Calculated properties

[r2SCAN+D3(BJ)-ATM] rhombohedral Al2Nb2Ti3C3 (No. 166), neutral Nb_{Al}, 40-atom cell: density of states within about 0.4 eV of the Fermi level = 0.411 states/eV per atom
[N12] orthorhombic Al2NiCo5 (No. 38): density of states within about 0.4 eV of the Fermi level = 1.306 states/eV per atom, spin polarisation near the Fermi level = -54.77 %, largest spin moment on one atom = 1.209 μB
[r²SCAN] hexagonal Au3Ir2Hf3 (No. 189), Cd_{Au}, 1 in 9 (remark: doubtful): density of states within about 0.4 eV of the Fermi level = 0.452 states/eV per atom
[vdW-DF-cx] V3Mo4 (R-3): density of states within about 0.4 eV of the Fermi level = 0.749 states/eV per atom
[vdW-DF2] tetragonal Pd8Ru (No. 139): density of states within about 0.4 eV of the Fermi level = 1.475 states/eV per atom, spin polarisation near the Fermi level = -6.82 %, largest spin moment on one atom = 2.196 μB
[HSE] trigonal InPdSr (No. 157), neutral V_{Sr}, 27-atom cell: density of states within about 0.4 eV of the Fermi level = 0.450 states/eV per atom
[GGA-PBEsol] orthorhombic RuZrGe (No. 62) (remark: doubtful: the average over energy may be far from the value at the Fermi level itself, and can even change the other way): density of states within about 0.4 eV of the Fermi level = 0.531 states/eV per atom
[r2SCAN+rVV10] monoclinic Ga7Fe5Sc (No. 8), neutral V_{Fe} (next to 3 Fe and 7 Ga), 26-atom cell: density of states within about 0.4 eV of the Fermi level = 0.447 states/eV per atom, spin polarisation near the Fermi level = -22.34 %, net spin moment of the cell = 20.55 μB, largest spin moment on one atom = 2.749 μB
[optB88-vdW] cubic WV2 (No. 227): density of states within about 0.4 eV of the Fermi level = 0.707 states/eV per atom
[HSE] tetragonal Ir2Ca2O7 (No. 141), S_{O} (next to 2 Ir), 1 in 28: density of states within about 0.4 eV of the Fermi level = 0.292 states/eV per atom
[r2SCAN-L] orthorhombic RhTiAs (No. 62) (remark: doubtful: the average over energy may be far from the value at the Fermi level itself, and can even change the other way): density of states within about 0.4 eV of the Fermi level = 0.465 states/eV per atom
[HSE] Zr5BN4 (I4/m), neutral N vacancy, 30-atom cell: density of states within about 0.4 eV of the Fermi level = 0.233 states/eV per atom